NbVFeAl5 in I4mm; r2SCAN; calculated energy gap: 0.00 eV
PmS2 in P2_1/c; GW (G₀W₀@r2SCAN) (remark: 4f levels left out); calculated energy gap: 1.41 eV
Li6Mn2ON2S in P4bm; HSE06; calculated energy gap: 2.12 eV
NbP2Se7 in C2/m, nonmagnetic calculation; r2SCAN+rVV10; calculated energy gap: 0.97 eV